## Pd8Cu3 (space group C2/m)
r²SCAN results
a: 8.656 angstrom
unit-cell parameter b: 3.798 angstrom
lattice parameter c: 9.752 angstrom
calculated density: 11.16 g/cm3
average nearest-neighbor distance: 2.685 angstrom
cell angle beta (conventional cell): 104.8 °

## Sc3Mn2IrSn2Ge (space group Pm)
r²SCAN results
volume per atom: 19.1 Å³/atom